Calculated properties

formula, space group, case, theory, remark, result, measured
Ta3Ge4Si2(001) slab, "C222, orthorhombic", 13.3 Å film, PBEsol, -, work function φ 4.39 eV, -
TiSiO4, Cmmm, "(100) surface, 6.2 Å film", PBEsol+U, -, electron affinity 4.31 eV, -
YSc2In2N5(100) slab, "C2/m, monoclinic", 9.5 Å film, PBE, -, E_surf 1.99 J m-2, -
Co3Cu2(001) slab, "C2/m, monoclinic", 7.9 Å film, PBEsol, -, net spin moment 0.97 μB/atom, -
ZrS2, -, "neutral Zr vacancy in a sheet, 36-atom cell", PBEsol, -, thickness excluding van der Waals radii 3.096 angstrom; mean outward relaxation of the nearest neighbours around the defect -0.327 angstrom; maximum atomic displacement in the host lattice 1.960 angstrom, -
Co3SeSi2S, "R3m, rhombohedral", -, PBEsol, -, electronic density of states near the Fermi level (within about 0.4 eV) 0.536 states/eV per atom; spin polarization near the Fermi level 5.65 %; maximum local spin moment 0.115 μB, -
In2GaAs3(100) slab, "Imm2, orthorhombic", 6.3 Å film, PBEsol, -, ionization potential (IP) 4.95 eV, -
In6P4SbAs, "Cm, monoclinic", -, PET-MAD-S 1.6+D3(BJ) (machine-learned potential), -, volume 27.1 Å^3/atom, -
ordered Ga0.5Al0.5As, "P1, triclinic", "neutral Ga vacancy (site 1 of 2), 32-atom cell", HSE06, -, theoretical maximum gap around the Fermi energy 1.211 eV; theoretical energy gap between occupied and unoccupied states 0.052 eV; total spin moment per cell 2.999 μB; maximum local spin moment 0.309 μB, -
Ge4Si3C, P3m1, "(11-20) surface, 3.8 Å film", PW91, -, electron affinity 4.29 eV, -
Ge6S2SeTe3, "P1, triclinic", "As incorporated on the S sublattice (site 1 of 2), 1 in 4", PBE, doubtful: it includes the strain energy of another functional's geometry, substitution energy E_sub 0.70 eV, -
alpha-Co2Si(001) slab, -, 3.5 Å film, PBEsol, -, E_surf 2.66 J m-2, -
HfWO4, Pmmm, "(010) surface, 3.4 Å film", r2SCAN, -, theoretical electronic band gap 0.00 eV, -
antiperovskite Fe4N, -, -, r²SCAN+rVV10, -, electronic density of states near the Fermi level (within about 0.4 eV) 0.670 states/eV per atom; spin polarization near the Fermi level -74.34 %; maximum local spin moment 3.062 μB, "ordered moment = 2 μB (perovskite type, for Fe, Fe(f) site)"
AgAlSeTe, "Cc, monoclinic", -, PBE, -, formation energy -0.48 eV per atom, -
InGa2B2P5(100) slab, "I-4m2, tetragonal", 5.4 Å film, LAK, doubtful: it includes the strain energy of another functional's geometry, E_surf 0.90 J m-2, -
ordered Ta0.5Nb0.5Ru(100) slab, "P2/m, monoclinic", 9.0 Å film, PBEsol, -, electronic density of states near the Fermi level (within about 0.2 eV) 0.594 states/eV per atom, -
ordered Sn0.5Ge0.25Si0.25(11-20) slab, "R3m, rhombohedral", "4.3 Å film, hydrogen-capped", optB86b-vdW, doubtful: it includes the strain energy of another functional's geometry, excess energy per unit surface area vs. the bulk and free H2 molecules 0.502 J m-2, -
ordered WS0.5Se0.5Te, "P3m1, trigonal", "neutral W vacancy (next to 3 S and 3 Te), 24-atom cell, from the pure elements", PET-MAD-S 1.6 (machine-learned potential), doubtful: it includes the strain energy of another functional's geometry, formation energy E_f 2.70 eV, -
Ti3CrFe4S8, "P-3m1, trigonal", -, PBE, -, net spin moment 0.77 μB/atom, -
HfTiTa2O8, I4/mmm, -, PBEsol, doubtful, net spin moment 0.06 μB/atom, -
ordered AlAs0.8Sb0.2, "I-4m2, tetragonal", "neutral As vacancy (site 2 of 2), 30-atom cell, from the pure elements", MACE-MPA-0 (machine-learned potential), -, formation energy E_f 3.54 eV, -
roquesite (CuInS2), -, "(110) face, 5.9 Å film", PBE, -, E_surf 0.39 J m-2, -
TiSnO4, "I-4m2, tetragonal", -, rigid-ion Morse (force field), -, volume 12.3 Å^3/atom, -